Calculated properties

crystal; symmetry; method; remark; result
MgYZr2C; P4/mmm; PET-OMAD-S (machine-learned potential); -; "stiffness matrix element C44 53.61 GPa; Hill-averaged Poisson ratio 0.236; aggregate compressional wave velocity VP 6.014 km/s; polycrystalline transverse sound velocity 3.536 km/s; θD from the mean sound velocity 427.9 K"
BaBiAsO₆; P312; MACE-MPA-0 (machine-learned potential); -; "stiffness matrix element C44 27.32 GPa; Hill-averaged Poisson ratio 0.319; aggregate compressional wave velocity VP 4.610 km/s; polycrystalline transverse sound velocity 2.378 km/s; θD from the mean sound velocity 313.2 K"
YAgOSe; R3̄m; MACE-MPA-0 (machine-learned potential); -; "stiffness matrix element C44 45.94 GPa; Hill-averaged Poisson ratio 0.315; aggregate compressional wave velocity VP 4.294 km/s; polycrystalline transverse sound velocity 2.232 km/s; θD from the mean sound velocity 278.1 K"
ordered K₀.₅Li₂.₅Bi; P3m1; PBEsol; -; "stiffness matrix element C44 6.95 GPa; Hill-averaged Poisson ratio 0.217; aggregate compressional wave velocity VP 2.944 km/s; polycrystalline transverse sound velocity 1.769 km/s; θD from the mean sound velocity 197.9 K"
Ti3NbCN3; P4mm; PET-MAD-S 1.6 (machine-learned potential); -; "stiffness matrix element C44 118.7 GPa; Hill-averaged Poisson ratio 0.269; aggregate compressional wave velocity VP 8.854 km/s; polycrystalline transverse sound velocity 4.974 km/s; θD from the mean sound velocity 763.4 K"
Cd6Te5Se; P31m; Stillinger-Weber (force field); -; "stiffness matrix element C44 19.56 GPa; highest Γ-point phonon frequency of the simulation cell 229.8 cm⁻¹; Hill-averaged Poisson ratio 0.292; aggregate compressional wave velocity VP 3.524 km/s; polycrystalline transverse sound velocity 1.910 km/s; θD from the mean sound velocity 198.2 K"
Si₃GeSn₂; I4̄m2; PET-OMAD-S (machine-learned potential); -; "stiffness matrix element C44 41.69 GPa; Hill-averaged Poisson ratio 0.276; Vickers hardness HV from an empirical formula 4.976 GPa; aggregate compressional wave velocity VP 4.931 km/s; polycrystalline transverse sound velocity 2.743 km/s; θD from the mean sound velocity 311.4 K"
SrNi; P6₃/mmc; HSE03; -; "stiffness matrix element C44 19.14 GPa; Hill-averaged Poisson ratio 0.287; aggregate compressional wave velocity VP 3.742 km/s; polycrystalline transverse sound velocity 2.045 km/s; θD from the mean sound velocity 231.7 K"
Li₂TlGaS₄; I4̄; PET-OMAD-S+D3(BJ) (machine-learned potential); -; "stiffness matrix element C44 25.75 GPa; Hill-averaged Poisson ratio 0.327; aggregate compressional wave velocity VP 4.022 km/s; polycrystalline transverse sound velocity 2.041 km/s; θD from the mean sound velocity 248.7 K"
CsYCdI₆; P312; LDA; -; stiffness matrix element C44 5.45 GPa
Zr₄NiGe; I422; MACE-MPA-0 (machine-learned potential); -; "stiffness matrix element C44 48.56 GPa; Hill-averaged Poisson ratio 0.330; aggregate compressional wave velocity VP 4.885 km/s; polycrystalline transverse sound velocity 2.458 km/s; θD from the mean sound velocity 305.1 K"
stannite Cu₂ZnSiS₄; I4̄2m; PET-OMAD-S (machine-learned potential); -; "stiffness matrix element C44 50.53 GPa; Hill-averaged Poisson ratio 0.322; aggregate compressional wave velocity VP 5.736 km/s; polycrystalline transverse sound velocity 2.936 km/s; θD from the mean sound velocity 376.9 K"
LaPdSb; F-43m; r²SCAN; -; "stiffness matrix element C44 28.79 GPa; Hill-averaged Poisson ratio 0.315; aggregate compressional wave velocity VP 4.110 km/s; polycrystalline transverse sound velocity 2.135 km/s; θD from the mean sound velocity 238.5 K"
ordered Ge₀.₁Si₀.₉; R3m; PET-MAD-S 1.6 (machine-learned potential); -; "stiffness matrix element C44 48.93 GPa; Hill-averaged Poisson ratio 0.237; Vickers hardness HV from an empirical formula 8.243 GPa; aggregate compressional wave velocity VP 7.732 km/s; polycrystalline transverse sound velocity 4.540 km/s; θD from the mean sound velocity 548.4 K"
LaPdAg2; R3m; SevenNet-l3i5 (machine-learned potential); -; "stiffness matrix element C44 17.56 GPa; Hill-averaged Poisson ratio 0.395; aggregate compressional wave velocity VP 3.420 km/s; polycrystalline transverse sound velocity 1.425 km/s; θD from the mean sound velocity 169.7 K"
Mg₂Lu₂Zr; I4/mmm; PET-OMAD-S (machine-learned potential); -; "stiffness matrix element C44 44.74 GPa; Hill-averaged Poisson ratio 0.250; aggregate compressional wave velocity VP 3.577 km/s; polycrystalline transverse sound velocity 2.066 km/s; θD from the mean sound velocity 235.5 K"
BiGeTe₂; R3̄m; MACE-MPA-0 (machine-learned potential); -; "stiffness matrix element C44 38.67 GPa; Hill-averaged Poisson ratio 0.312; aggregate compressional wave velocity VP 3.075 km/s; polycrystalline transverse sound velocity 1.608 km/s; θD from the mean sound velocity 171.4 K"
In₇N₂P₅; R3m; SevenNet-l3i5 (machine-learned potential); -; "stiffness matrix element C44 27.97 GPa; Hill-averaged Poisson ratio 0.290; Vickers hardness HV from an empirical formula 4.546 GPa; aggregate compressional wave velocity VP 4.473 km/s; polycrystalline transverse sound velocity 2.432 km/s; θD from the mean sound velocity 284.1 K"
Ca₂Ni₃P₄; P4̄m2; PET-OMat-S (machine-learned potential); -; "stiffness matrix element C44 79.71 GPa; Hill-averaged Poisson ratio 0.239; aggregate compressional wave velocity VP 6.562 km/s; polycrystalline transverse sound velocity 3.843 km/s; θD from the mean sound velocity 508.7 K"
NiIn₂; P4/mmm; PET-OMat-S (machine-learned potential); -; "stiffness matrix element C44 20.70 GPa; Hill-averaged Poisson ratio 0.319; aggregate compressional wave velocity VP 3.806 km/s; polycrystalline transverse sound velocity 1.961 km/s; θD from the mean sound velocity 240.0 K"
Ag₃PS₄; P4̄3m; HSE06; -; "stiffness matrix element C44 15.55 GPa; Hill-averaged Poisson ratio 0.374; aggregate compressional wave velocity VP 3.933 km/s; polycrystalline transverse sound velocity 1.763 km/s; θD from the mean sound velocity 210.7 K"
Nb₃MoRu₂; P4/mmm; HSE12s; -; "stiffness matrix element C44 96.72 GPa; Hill-averaged Poisson ratio 0.304; aggregate compressional wave velocity VP 6.388 km/s; polycrystalline transverse sound velocity 3.392 km/s; θD from the mean sound velocity 449.7 K"
CdHgZn2Se4; R3m; SOGGA; -; "stiffness matrix element C44 16.69 GPa; Hill-averaged Poisson ratio 0.353; aggregate compressional wave velocity VP 3.647 km/s; polycrystalline transverse sound velocity 1.739 km/s; θD from the mean sound velocity 198.8 K"
Zr₂CrAu; Fm3̄m; HSE12s; doubtful: a missing or small moment may come from starting with too little spin, or none; stiffness matrix element C44 41.64 GPa